First-principles data

- TaMo2S6 [Cm]: HSE06+D3(BJ) theoretical band gap E<sub>g</sub> 0.0 eV
- cesium hexafluoroplatinate(IV) [P-3m1, No. 164]: LDA theoretical band gap E<sub>g</sub> 2.6 eV
- TiLiTe<sub>2</sub> [P-3m1, No. 164]: HSE06 (remark: doubtful) theoretical band gap E<sub>g</sub> 0.9 eV
- (10-10) ZnSc<sub>3</sub>N surface [R-3c, No. 167], 3.5 Å thick: PBEsol theoretical band gap E<sub>g</sub> 0.0 eV
- (001) AgCr<sub>2</sub>S<sub>4</sub> surface [C2/m, No. 12], 10.5 Å thick: HSE06 (remark: doubtful) theoretical band gap E<sub>g</sub> 0.6 eV
- (11-20) ZnV<sub>2</sub>N surface [R-3m, No. 166], 5.7 Å thick: PBEsol+DMFT theoretical band gap E<sub>g</sub> 0.0 eV
- (110) AlAu<sub>6</sub>Pd<sub>2</sub> surface [C2/m, No. 12], 8.7 Å thick: PBEsol theoretical band gap E<sub>g</sub> 0.0 eV
- (11-20) MnLaSbO<sub>6</sub> surface [P312, No. 149], 5.1 Å thick: r2SCAN+SOC theoretical band gap E<sub>g</sub> 1.6 eV
- Co2Ag2Cu3 [C2/m], (100) surface, 8.5 Å film: PBEsol+DMFT theoretical band gap E<sub>g</sub> 0.0 eV
- (110) YMg<sub>3</sub>Ca<sub>2</sub> surface [P4/mmm, No. 123], 8.1 Å thick: r2SCAN theoretical band gap E<sub>g</sub> 0.0 eV
- (010) NbZr<sub>2</sub>Hf<sub>2</sub>N<sub>5</sub> surface [Imm2, No. 44], 6.8 Å thick: r2SCAN theoretical band gap E<sub>g</sub> 0.0 eV
- TlNaO<sub>2</sub> [I4<sub>1</sub>/amd, No. 141]: HSE06 theoretical band gap E<sub>g</sub> 1.7 eV
- (100) AlZn<sub>2</sub>Mg<sub>2</sub> surface [P4/mbm, No. 127], 13.2 Å thick: HSE06 theoretical band gap E<sub>g</sub> 0.0 eV
- Pt<sub>2</sub>VS<sub>4</sub>Te<sub>2</sub> [C2/m, No. 12], ultrathin sheet, 2 ML: MS0 theoretical band gap E<sub>g</sub> 0.0 eV
- ScTiN [Pnma], (100) surface, 10.6 Å film: HSE03 theoretical band gap E<sub>g</sub> 0.0 eV
- Sc3As2Se [C2/c]: vdW-DF-cx theoretical band gap E<sub>g</sub> 0.0 eV
- HfTa3Si2 [Fmm2], (110) surface, 4.4 Å film: HISS+SOC theoretical band gap E<sub>g</sub> 0.0 eV
- (110) AgPdZr surface [I4mm, No. 107], 9.8 Å thick: r2SCAN+SOC theoretical band gap E<sub>g</sub> 0.0 eV
- (100) vanadium monoxide surface [P4/nmm, No. 129], 7.0 Å thick: PBEsol theoretical band gap E<sub>g</sub> 0.0 eV
- Ba5SrLu4O10Te2 [I4mm]: HSE06 theoretical band gap E<sub>g</sub> 3.1 eV
- (001) SnVTi surface [I4/mmm, No. 139], 14.3 Å thick: HSE12s theoretical band gap E<sub>g</sub> 0.0 eV
- IrPS<sub>3</sub>Se [C2/m, No. 12]: LDA theoretical band gap E<sub>g</sub> 1.2 eV
- Al<sub>2</sub>Y<sub>6</sub>N [Fm-3m, No. 225]: HSE06 theoretical band gap E<sub>g</sub> 0.0 eV
- InGaSb2 [I-42d], (110) surface, 13.4 Å film: HSE06 theoretical band gap E<sub>g</sub> 1.1 eV; vs expt.: bulk Ga0.5In0.5Sb (alloy, F-43m): band gap = 0.43 eV